{"formula": "carbon (C)", "sg": "Fd3̄m", "case": "substitutional antimony impurity (Sb_C), neutral, 1 unpaired electron", "xc": "HSE06", "remark": "rough, as its electronic state depends on the k-points; the force constants are rough", "Sb–C bond-stretching force constant (4 nearest C neighbours) [eV/Å²]": 35.0}
{"formula": "α-cristobalite SiO2(101) with 4.9 single silanols per nm²", "case": "band of the bend of OH bonded to Hf and Si (the lower in wavenumber of 2 such; one mode per cell) at the reacting site before the step Hf-O-H* + ZrCl4 → Hf-O-ZrCl3* + HCl (earlier: HfCl4 binds at O-H and loses Cl as HCl, then H2O replaces the grafted group's Cl with OH, releasing HCl (three times)), 1.6 nm² cell", "xc": "r2SCAN+rVV10", "remark": "less sure, as it couples to atoms that were held", "weight of the assigned motion in the band [%]": 60}
{"formula": "low-density a-InGaZnO₄ (ρ = 5.24 g/cm³)", "case": "O atom (bonded to 1 In, 1 Ga and 1 Zn; 4.00 Å from the defect) at interstitial H (charge -1; as a hydroxyl; nearest metals Zn at 2.5 Å, In at 2.7 Å, Zn at 2.7 Å, Ga at 3.0 Å and Zn at 3.2 Å)", "xc": "r2SCAN", "remark": "such values missed their lab check; a learned potential made the glass; metals trap two of the electrons, and in HSE06 such forms are almost never as stable as charge +1; includes a lasting rearrangement of the glass", "¹⁷O quadrupolar coupling constant C_Q [MHz]": 4.50, "quadrupole asymmetry parameter η": 0.29}
{"formula": "gas-phase reaction e + GeCl₄(NH₃) → GeCl₃(NH₃) + Cl⁺ + 2e", "xc": "B2GP-PLYP-D3(BJ)//ωB97X-D3(BJ)", "remark": "not checked against measurements", "0 K thermochemical threshold energy [eV]": 16.25}